First-principles data

tetragonal Si3W5 (I4/mcm, no. 140), off-stoichiometric, +0.2 at.% Si by PBEsol + transition-state theory with r2SCAN vibrations (remark: the same calculation in r2SCAN missed its lab check on diffusion in compounds; leaves out a mechanism that could be faster; a lower path may exist) -> Arrhenius activation energy at 300 °C of the net-transport (not tracer) diffusivity of W (along c) 2.81 eV, log10 of the net-transport (not tracer) diffusivity of W in cm²/s at 100 °C (along c) -41.2, log10 of the net-transport (not tracer) diffusivity of W in cm²/s at 300 °C (along c) -27.9, log10 of the net-transport (not tracer) diffusivity of W in cm²/s at 400 °C (along c) -24.3